1. Sn6InRh4 (I-42m), (001) slab, 9.7 Å slab: r2SCAN meta-GGA average nearest-neighbour interatomic distance 2.600 Å, height difference between the highest and lowest nuclei in the film 8.706 Å, shortest nearest-neighbor distance 2.523 Å